Compound & Symmetry & System & Functional & Remark & Integrated p spin density inside the atomic PAW sphere [electrons] \\
\hline
HfO2 & Pca21 & Y on Hf's site next to interstitial H, charge +1, spin 1/2, about C1 symmetry, nucleus: O with 3 Hf at 2.08 to 2.18 Å and 1 Y at 3.06 Å, 2.72 Å from the atom with the most spin & HSE06 & the electron may be partly the host's own & 0.043 \\
zincite (zinc oxide) & - & O vacancy defect complexed with Ag substituting for Zn (Vac$_{\mathrm{O}}$–Ag$_{\mathrm{Zn}}$), charge +2, spin 1/2, about Cs symmetry, nucleus: O with 3 Zn at 1.94 to 2.00 Å and 1 Ag at 2.04 Å, 2.04 Å from the atom with the most spin, mean of 2 alike & HSE06 & - & 0.117 \\
α-quartz germanium dioxide & #152 & Hf substituting for Ge complexed with F substituting for O (Hf$_{\mathrm{Ge}}$–F$_{\mathrm{O}}$), charge 0, spin 1/2, about C1 symmetry, nucleus: O with 1 Ge at 1.73 Å and 1 Hf at 1.93 Å, 3.39 Å from the atom with the most spin & HSE06 & this charge is never the stable one & 0.008 \\
HfZrO4 & Pc & C on O's site next to C on O's site, polar orthorhombic phase, Hf and Zr in alternate (001) planes, charge -1, spin 1/2, on the O site with 2 Hf and 2 Zr at a mean 2.19 Å and the O site with 2 Hf and 2 Zr at a mean 2.19 Å, about C1 symmetry, nucleus: O with 2 Hf at 2.06 to 2.13 Å and 1 Zr at 2.16 Å, 4.56 Å from the atom with the most spin & HSE06 & this charge is never the stable one & 0.005 \\
monoclinic zirconia & #14 & Cl substituting for O complexed with Al substituting for Zr (Cl$_{\mathrm{O}}$–Al$_{\mathrm{Zr}}$), charge +1, spin 1/2, on the O site with 3 Zr at a mean 2.09 Å, about C1 symmetry, nucleus: O with 3 Zr at 2.06 to 2.15 Å, 2.73 Å from the atom with the most spin & HSE06 & this charge is never the stable one & 0.017 \\
zinc blende boron nitride & - & interstitial H atom complexed with O substituting for N (H$_{\mathrm{i}}$–O$_{\mathrm{N}}$), charge +1, spin 1/2, about C3v symmetry, nucleus: N with 4 B at 1.51 to 1.57 Å, 2.05 Å from the atom with the most spin, mean of 3 alike & HSE06 & this charge is never the stable one & 0.022 \\
rutile tin dioxide & - & N substituting for O complexed with N substituting for O (N$_{\mathrm{O}}$–N$_{\mathrm{O}}$), charge +2, spin 1, about C1 symmetry, nucleus: N with 1 N at 1.28 Å and 3 Sn at 2.24 to 2.41 Å, part of the defect, 1.28 Å from the atom with the most spin & HSE06 & - & 0.476 \\
beta-Si3N4 & P63/m & C on N's site next to Si on N's site, charge +1, spin 1/2, on the N site with 3 Si at a mean 1.73 Å and the N site with 3 Si at a mean 1.73 Å, about C1 symmetry, nucleus: N with 3 Si at 1.69 to 1.75 Å, 3.04 Å from the atom with the most spin & HSE06 & this charge is never the stable one & 0.064 \\
α-gallium nitride & - & Li substituting for Ga complexed with As substituting for N (Li$_{\mathrm{Ga}}$–As$_{\mathrm{N}}$), charge +1, spin 1/2, about C1 symmetry, nucleus: N with 1 Li at 1.89 Å and 3 Ga at 1.90 to 1.93 Å, 2.75 Å from the atom with the most spin & HSE06 & a lower, rearranged state exists & 0.116 \\
β-gallium oxide & #12 & Ge substituting for Ga complexed with Ca substituting for Ga (Ge$_{\mathrm{Ga}}$–Ca$_{\mathrm{Ga}}$), charge +1, spin 1/2, on the Ga site with 4 O at a mean 1.84 Å and the Ga site with 6 O at a mean 2.00 Å, about C1 symmetry, nucleus: O with 3 Ga at 1.85 to 1.96 Å, 2.74 Å from the atom with the most spin & HSE06 & - & 0.038 \\
MgO & Fm-3m & N on O's site next to a vacancy of O, charge 0, spin 1/2, about C2v symmetry, nucleus: N with 6 Mg at 2.04 to 2.09 Å, part of the defect, 4.74 Å from the atom with the most spin & HSE06 & - & 0.037 \\
alpha-alumina & - & native O interstitial complexed with La substituting for Al (O$_{\mathrm{i}}$–La$_{\mathrm{Al}}$), charge -1, spin 1/2, about C1 symmetry, nucleus: O with 2 Al at 1.85 Å, 1 O at 1.87 Å and 1 La at 2.44 Å, part of the defect and with the most spin & HSE06 & this charge is never the stable one & 0.445 \\